Computed values

r2SCAN run on Sr20Ta8O39 (P1) finished: Sr 4d PDOS at EF (states/eV/Sr atom) = 0.023, Ta 5d PDOS at EF (states/eV/Ta atom) = 0.43, O 2p PDOS at EF (states/eV/O atom) = 0.013
r2SCAN run on SrIrAl6 (P4/mmm) finished: Sr 4d PDOS at EF (states/eV/Sr atom) = 0.32, Ir 5d PDOS at EF (states/eV/Ir atom) = 0.28, Al 3p PDOS at EF (states/eV/Al atom) = 0.28
r2SCAN run on Y₂Zn₂Al₃ (No. 63) finished: Y 4d PDOS at EF (states/eV/Y atom) = 0.67, Zn 3d PDOS at EF (states/eV/Zn atom) = 0.008, Al 3p PDOS at EF (states/eV/Al atom) = 0.22
r2SCAN run on Eu₃Sc₂O₇ (No. 36) finished: Eu 5d PDOS at EF (states/eV/Eu atom) = 0.023, Eu 4f PDOS at EF (states/eV/Eu atom) = 3.63, Sc 3d PDOS at EF (states/eV/Sc atom) = 0.022, O 2p PDOS at EF (states/eV/O atom) = 0.088
r2SCAN run on Y₂MnSn₂ (No. 12) finished: Y 4d PDOS at EF (states/eV/Y atom) = 0.46, Mn 3d PDOS at EF (states/eV/Mn atom) = 0.20, Sn 5s PDOS at EF (states/eV/Sn atom) = 0.010, Sn 5p PDOS at EF (states/eV/Sn atom) = 0.13
r2SCAN run on NbRh2Pd (P4/mmm) finished: Nb 4d PDOS at EF (states/eV/Nb atom) = 0.27, Rh 4d PDOS at EF (states/eV/Rh atom) = 1.10, Pd 4d PDOS at EF (states/eV/Pd atom) = 0.72
r²SCAN+rVV10 run on Ca₆P₃F (No. 36) finished: Ca 3d PDOS at EF (states/eV/Ca atom) = 0.34, P 3p PDOS at EF (states/eV/P atom) = 0.11, F 2p PDOS at EF (states/eV/F atom) = 0.023
r2SCAN run on LaYZnAl (No. 216) finished: La 5d PDOS at EF (states/eV/La atom) = 0.98, La 4f PDOS at EF (states/eV/La atom) = 0.10, Y 4d PDOS at EF (states/eV/Y atom) = 1.06, Zn 3d PDOS at EF (states/eV/Zn atom) = 0.012, Al 3p PDOS at EF (states/eV/Al atom) = 0.18
r²SCAN+rVV10 run on KMnP2Se7 (P1) finished: Mn 3d PDOS at EF (states/eV/Mn atom) = 0.24, P 3p PDOS at EF (states/eV/P atom) = 0.009, Se 4p PDOS at EF (states/eV/Se atom) = 0.10
r2SCAN run on Sc₃MgPd₂ (No. 123) finished: Sc 3d PDOS at EF (states/eV/Sc atom) = 0.79, Pd 4d PDOS at EF (states/eV/Pd atom) = 0.18
r2SCAN run on Zr2Rh5Si3 (Cmc21) finished: Zr 4d PDOS at EF (states/eV/Zr atom) = 0.55, Rh 4d PDOS at EF (states/eV/Rh atom) = 0.52, Si 3p PDOS at EF (states/eV/Si atom) = 0.20
r2SCAN run on LaSc5Ag4 (P4/mmm) finished: La 5d PDOS at EF (states/eV/La atom) = 1.37, La 4f PDOS at EF (states/eV/La atom) = 0.18, Sc 3d PDOS at EF (states/eV/Sc atom) = 1.00, Ag 4d PDOS at EF (states/eV/Ag atom) = 0.062
r2SCAN run on Sr2Zn5Sn (Cmcm) finished: Sr 4d PDOS at EF (states/eV/Sr atom) = 0.93, Zn 3d PDOS at EF (states/eV/Zn atom) = 0.009, Sn 5s PDOS at EF (states/eV/Sn atom) = 0.025, Sn 5p PDOS at EF (states/eV/Sn atom) = 0.68
r2SCAN run on Th₆AsSe₂S₃ (No. 12) finished: Th 6d PDOS at EF (states/eV/Th atom) = 0.62, Th 5f PDOS at EF (states/eV/Th atom) = 0.41, As 4s PDOS at EF (states/eV/As atom) = 0.001, As 4p PDOS at EF (states/eV/As atom) = 0.054, Se 4p PDOS at EF (states/eV/Se atom) = 0.034, S 3p PDOS at EF (states/eV/S atom) = 0.039
r2SCAN run on SmRu₂Si₂ (No. 139) finished: Sm 5d PDOS at EF (states/eV/Sm atom) = 0.55, Ru 4d PDOS at EF (states/eV/Ru atom) = 0.47, Si 3p PDOS at EF (states/eV/Si atom) = 0.18
r2SCAN run on VMnCoRu (F-43m) finished: V 3d PDOS at EF (states/eV/V atom) = 0.38, Mn 3d PDOS at EF (states/eV/Mn atom) = 0.13, Co 3d PDOS at EF (states/eV/Co atom) = 0.13, Ru 4d PDOS at EF (states/eV/Ru atom) = 0.11